Simulation summary

Within r2SCAN, TlI-type AgCl (remark: doubtful: it includes the strain energy of another functional's geometry) is found to have a total energy with respect to the NaCl-type structure of 29.17 meV per atom. Within PBEsol, h-MgO (P6₃/mmc) (remark: doubtful: it includes the strain energy of another functional's geometry) is found to have a total energy with respect to the NaCl-type structure of 64.49 meV per atom. Within r2SCAN+D4, CdTe (P6₃/mmc) (remark: doubtful: it includes the strain energy of another functional's geometry) is found to have a total energy with respect to the NaCl-type structure of 4.91 meV per atom. GeS (F-43m) was studied in rev-vdW-DF2, where its total energy with respect to the NaCl-type structure equals 325.3 meV per atom.